DFT results

According to LAK on r2SCAN geometries, a Ga atom (bonded to 4 O; 3.05 Å from the defect) at an O vacancy (charge 0; the missing O was bonded to 1 In, 1 Ga and 1 Zn; nearest metals Zn at 1.7 Å, Ga at 1.7 Å, In at 2.5 Å, Ga at 2.6 Å and In at 2.9 Å) in amorphous-phase InGaZnO₄ (remark: such values missed their lab check; a learned potential made the glass; includes a lasting rearrangement of the glass) has a ⁷¹Ga QCC (C_Q) of 24.0 MHz.

According to HSE06 on r2SCAN geometries, a Ga atom (bonded to 5 O; 3.06 Å from the defect) at interstitial H (charge -1; as a hydroxyl; nearest metals Ga at 2.6 Å, Ga at 2.6 Å, Ga at 2.8 Å, Ga at 2.9 Å and Ga at 3.1 Å) in amorphous Ga2O3 (remark: such values missed their lab check; a learned potential made the glass; metals trap two of the electrons, and in HSE06 such forms are almost never as stable as charge +1; includes a lasting rearrangement of the glass) has a ⁷¹Ga QCC (C_Q) of -17.6 MHz.

At the r2SCAN level, a Ga atom (bonded to 4 O; 3.88 Å from the defect) at interstitial H (charge -1; as a hydroxyl; nearest metals Zn at 2.5 Å, Ga at 2.5 Å, Ga at 2.6 Å, Ga at 2.8 Å and Ga at 3.2 Å) in amorphous In-Ga-Zn oxide (In:Ga:Zn = 2:3:1) (remark: such values missed their lab check; a learned potential made the glass; metals trap two of the electrons, and in HSE06 such forms are almost never as stable as charge +1) shows a ⁷¹Ga QCC (C_Q) of -17.7 MHz and an asymmetry η_Q of the quadrupole coupling tensor of 0.19.

At the HSE06 on r2SCAN geometries level, a Ga atom (bonded to 5 O; 3.11 Å from the defect) at an O vacancy holding one H (charge +1; as H on metal; the missing O was bonded to 3 Ga; nearest metals Ga at 1.7 Å, Ga at 1.9 Å, Ga at 2.0 Å, Zn at 3.5 Å and Zn at 3.5 Å) in amorphous In-Ga-Zn-O (In:Ga:Zn = 1:3:2) (remark: such values missed their lab check; a learned potential made the glass) shows a ⁷¹Ga QCC (C_Q) of 32.4 MHz.

According to r2SCAN, a Ga atom (bonded to 4 O; 3.92 Å from the defect) at an O vacancy holding one H (charge +1; as H on metal; the missing O was bonded to 3 In; nearest metals In at 2.1 Å, In at 2.2 Å, In at 2.3 Å, In at 3.5 Å and In at 3.8 Å) in amorphous In-Ga-Zn oxide (In:Ga:Zn = 10:1:1) (remark: such values missed their lab check; a learned potential made the glass) has a ⁷¹Ga QCC (C_Q) of 16.3 MHz and an asymmetry η_Q of the quadrupole coupling tensor of 0.78.

At the LAK on r2SCAN geometries level, a Ga atom (bonded to 4 O; to 5 O without the defect; 2.28 Å from the defect) at an O vacancy holding one H (charge +1; as H on metal; the missing O was bonded to 2 In, 1 Ga and 1 Zn; nearest metals In at 2.0 Å, In at 2.2 Å, Ga at 2.3 Å, Zn at 2.9 Å and Ga at 3.3 Å) in amorphous In-Ga-Zn oxide (In:Ga:Zn = 3:1:2) (remark: such values missed their lab check; a learned potential made the glass) shows a ⁷¹Ga QCC (C_Q) of 12.8 MHz.

At the r2SCAN level, a Ga atom (with a share of the trapped electrons; neighbours O at 1.93, 1.94 and 1.95 Å; nearest metal Zn at 2.51 Å; 1.57 Å from the defect) at an O vacancy (charge 0; the missing O was bonded to 2 Ga and 1 Zn; nearest metals Zn at 1.6 Å, Ga at 1.6 Å, Ga at 2.7 Å, Zn at 3.7 Å and Ga at 3.7 Å) in amorphous GaZnO_x (Ga/Zn = 1/1) (remark: such values missed their lab check; a learned potential made the glass) shows a ⁷¹Ga QCC (C_Q) of -23.4 MHz and an asymmetry η_Q of the quadrupole coupling tensor of 0.26.

According to r2SCAN, a Ga atom (bonded to 5 O; 3.43 Å from the defect) at interstitial H (charge +1; as a hydroxyl; nearest metals Ga at 2.5 Å, Zn at 2.6 Å, Ga at 2.8 Å, Ga at 3.4 Å and Zn at 3.5 Å) in amorphous GaZnO_x (Ga/Zn = 5/1) (remark: such values missed their lab check; a learned potential made the glass; includes a lasting rearrangement of the glass; the sign means little, as η is near 1) has a ⁷¹Ga QCC (C_Q) of -10.6 MHz and an asymmetry η_Q of the quadrupole coupling tensor of 0.97.

According to r2SCAN, a Ga atom (bonded to 4 O; 2.97 Å from the defect) at an O vacancy (charge +2; the missing O was bonded to 1 In and 3 Zn; nearest metals In at 1.6 Å, Zn at 2.5 Å, Zn at 2.5 Å, Zn at 2.7 Å and Ga at 3.0 Å) in amorphous In-Ga-Zn-O (In:Ga:Zn = 1:1:4) (remark: such values missed their lab check; a learned potential made the glass) has a ⁷¹Ga QCC (C_Q) of 9.3 MHz and an asymmetry η_Q of the quadrupole coupling tensor of 0.81.

According to LAK on r2SCAN geometries, a Ga atom (bonded to 4 O at 1.84 to 1.87 Å) in amorphous In-Ga-Zn-O (In:Ga:Zn = 2:2:1) (undefected host, quenched structure no. 4) (remark: such values missed their lab check; a learned potential made the glass) has a ⁷¹Ga QCC (C_Q) of -9.7 MHz.

According to r2SCAN, a Ga atom (bonded to 5 O; 2.51 Å from the defect) at interstitial H (charge -1; as a hydroxyl; nearest metals Ga at 2.5 Å, In at 2.6 Å, In at 2.8 Å, In at 2.9 Å and In at 3.0 Å) in amorphous In-Ga oxide (In:Ga = 1:1) (remark: such values missed their lab check; a learned potential made the glass; metals trap two of the electrons, and in HSE06 such forms are almost never as stable as charge +1; includes a lasting rearrangement of the glass) has a ⁷¹Ga QCC (C_Q) of -16.1 MHz and an asymmetry η_Q of the quadrupole coupling tensor of 0.44.

At the r2SCAN level, a Ga atom (bonded to 4 O at 1.83 to 1.90 Å) (the higher in coupling of 2 such) in amorphous In-Ga-Zn oxide (In:Ga:Zn = 1:1:2) (defect-free, quenched sample 5) (remark: such values missed their lab check; a learned potential made the glass; the sign means little, as η is near 1) shows a ⁷¹Ga QCC (C_Q) of 11.0 MHz and an asymmetry η_Q of the quadrupole coupling tensor of 0.91.

According to r2SCAN, a Ga atom (neighbours O at 1.80, 1.85, 1.85 and 1.93 Å; nearest metal In at 2.92 Å; 2.48 Å from the defect) at an O vacancy (charge +2; the missing O was bonded to 1 In and 2 Ga; nearest metals Ga at 2.1 Å, In at 2.4 Å, Ga at 2.5 Å, Ga at 3.2 Å and Ga at 3.4 Å) in amorphous In-Ga-Zn-O (In:Ga:Zn = 1:2:1) (remark: such values missed their lab check; a learned potential made the glass) has a ⁷¹Ga QCC (C_Q) of 22.8 MHz and an asymmetry η_Q of the quadrupole coupling tensor of 0.60.

According to r2SCAN, a Ga atom (bonded to 4 O at 1.80 to 1.93 Å) in amorphous In-Ga-Zn oxide (In:Ga:Zn = 3:2:1) (defect-free, quenched sample 1) (remark: such values missed their lab check; a learned potential made the glass) has a ⁷¹Ga QCC (C_Q) of 26.3 MHz and an asymmetry η_Q of the quadrupole coupling tensor of 0.63.

According to HSE06 on r2SCAN geometries, a Ga atom (bonded to 4 O; 2.34 Å from the defect) at interstitial H (charge -1; as H on metal; nearest metals Zn at 1.6 Å, Zn at 1.7 Å, Ga at 2.3 Å, Zn at 2.9 Å and Zn at 3.0 Å) in amorphous In-Ga-Zn-O (In:Ga:Zn = 1:3:6) (remark: such values missed their lab check; a learned potential made the glass; usually not the lowest form at this charge) has a ⁷¹Ga QCC (C_Q) of -20.1 MHz.

According to LAK on r2SCAN geometries, a Ga atom (bonded to 4 O; 2.77 Å from the defect) at an O vacancy holding two H (charge 0; as two H on metals; the missing O was bonded to 1 In and 2 Ga; nearest metals Ga at 1.9 Å, Ga at 2.0 Å, In at 2.3 Å, In at 3.2 Å and Ga at 3.2 Å) in amorphous InGaO_x (In/Ga = 3/1) (remark: such values missed their lab check; a learned potential made the glass) has a ⁷¹Ga QCC (C_Q) of 20.6 MHz.

At the r2SCAN level, a Ga atom (bonded to 5 O; 3.88 Å from the defect) at interstitial H (charge -1; as a hydroxyl; nearest metals Ga at 2.3 Å, In at 2.6 Å, Ga at 2.7 Å, In at 3.0 Å and Ga at 3.5 Å) in amorphous InGaO_x (In/Ga = 2/1) (remark: such values missed their lab check; a learned potential made the glass; it may ionize in a larger cell; metals trap two of the electrons, and in HSE06 such forms are almost never as stable as charge +1; includes a lasting rearrangement of the glass) shows a ⁷¹Ga QCC (C_Q) of -24.2 MHz and an asymmetry η_Q of the quadrupole coupling tensor of 0.33.

According to HSE06 on r2SCAN geometries, a Ga atom (with a share of the trapped electrons; neighbours O at 1.89, 1.93, 2.01 and 2.31 Å; nearest metal Zn at 2.73 Å; 1.78 Å from the defect) at an O vacancy (charge 0; the missing O was bonded to 1 In, 1 Ga and 2 Zn; nearest metals In at 1.5 Å, Ga at 1.8 Å, Zn at 1.8 Å, Zn at 2.8 Å and Ga at 3.7 Å) in amorphous In-Ga-Zn-O (In:Ga:Zn = 2:1:1) (remark: such values missed their lab check; a learned potential made the glass) has a ⁷¹Ga QCC (C_Q) of 19.3 MHz and an asymmetry η_Q of the quadrupole coupling tensor of 0.63.

According to r2SCAN, a Ga atom (bonded to 4 O at 1.82 to 1.84 Å) in amorphous InGaO_x (In/Ga = 1/2) (undefected host, quenched structure no. 1) (remark: such values missed their lab check; a learned potential made the glass) has a ⁷¹Ga QCC (C_Q) of -12.7 MHz and an asymmetry η_Q of the quadrupole coupling tensor of 0.16.